We ran DFT (PBEsol) on the band of the O-H stretch of OH bonded to Hf (the 3rd highest in wavenumber of 3 such; one mode per cell) at the reacting site after the step O-Hf(C5H5)(OH)2* + H2O → O-Hf(OH)3* + CpH (earlier: HfCp(NMe2)3 binds at O-H and loses NMe2 as HNMe2, then H2O replaces the grafted group's NMe2 with OH, releasing HNMe2 (twice)) on (101)-oriented alpha-cristobalite SiO2 with 4.9 Q3 Si-OH surface sites per nm² (1.6 nm² per periodic cell) (remark: not checked against measurements; the product may have lower forms; rough, from few k-points) and found that its total in-plane IR intensity per cell (both components added) is 82 km/mol.